orthorhombic BaSr₃O₈ in #25; r2SCAN (remark: doubtful: the cell and its end members may not have kept one structure); alloy formation enthalpy from the Pnma parent compounds SrO₂ and BaO₂ 19.23 meV/atom